DFT results

IrAl (space group Pm-3m) (on the lattice of CoAl) was studied in DFT-PBEsol, where its average distance from each atom to its closest neighbor equals 2.444 angstrom and its average nearest-neighbor distance at the 8-coordinate Ir site equals 2.444 angstrom. monoclinic As2 Co1 Mn1 Sb2 (space group Pm) was studied in DFT-PBE, where its D(E) averaged from about 0.2 eV below to about 0.2 eV above EF equals 0.443 states/eV per atom, its spin polarisation near the Fermi level equals -35.48 % and its largest local magnetic moment (spin contribution) equals 2.291 μ_B. trigonal C3 Ge1 Si2 (space group P3m1) (using the PbSi2C3 cell parameters) was studied in HSE06@PBE, where its calculated electronic band gap equals 2.26 eV. Within DFT-PBEsol, a sheet of Mo3S5Te (+2% biaxial strain in its plane) is found to have a me* of 0.43 m_0. Within optB88-vdW, trigonal Hf1 Se1 Te1 (space group P-3m1) is found to have a calculated electronic band gap of 0.00 eV. trigonal Al2 Co1 (space group P-3m1) was studied in SevenNet-0 (machine-learned potential), where its bulk elastic modulus equals 173 GPa. HfGeS4 (space group Cmmm) (at 1 GPa) was studied in DFT-PBE, where its volume per atom equals 21.2 Å³/atom. rhombohedral Pb3 Ru4 Si1 (space group R3) was studied in LAK, where its volume per atom equals 18.6 Å³/atom. Pb7S4Se3 (space group R3m) was studied in DFT-PBE (remark: doubtful), where its hole eff. mass (directional harmonic avg.) equals 0.142 m_0. Within DFT-PBEsol, NbRuRhCo (space group Pmmm) (+3% biaxial strain in the (001) plane) is found to have a lattice parameter a of 3.841 angstrom, a b lattice parameter of 3.878 angstrom, a c-axis length of 3.706 angstrom, a density ρ of 10.70 g/cm3, an average distance from each atom to its closest neighbor of 2.669 angstrom and a smallest first-neighbour distance of ruthenium of 2.669 angstrom. Within DFT-PBEsol, hexagonal C1 N1 Ru1 W1 (space group P63mc) is found to have a D(E) averaged from about 0.2 eV below to about 0.2 eV above EF of 0.643 states/eV per atom. monoclinic Bi1 Sb3 Se6 (space group Cm) was studied in PBE+D3(BJ), where its volume per atom equals 26.8 Å³/atom. trigonal Hf3 Se8 Ta2 Te2 (space group P3m1) was studied in r²SCAN+D3(BJ), where its lattice parameter a equals 3.676 angstrom, its c-axis length equals 31.79 angstrom, its density ρ equals 7.966 g/cm3, its average distance from each atom to its closest neighbor equals 2.661 angstrom, its smallest first-neighbour distance of tantalum equals 2.628 angstrom and its first-shell Ta bond distance (max.) equals 2.629 angstrom. Within optB88-vdW, trigonal Re3 Se2 Te6 W1 (space group P3m1) (remark: doubtful: it includes the strain energy of another functional's geometry) is found to have an E_f of 0.15 eV/atom. Within PET-MAD-S 1.6 (machine-learned potential), monoclinic Al4 N3 P1 (space group Pm) is found to have an isotropic shear modulus μ (Hill approximation) of 89.16 GPa and a polycrystalline Young's modulus (Hill) of 225.2 GPa. Within DFT-PBEsol, tetragonal Fe2 Hf1 O6 Pb1 (space group P4/mmm) (under 6 GPa) (remark: doubtful) is found to have a magnetization M of 0.33 μB per atom.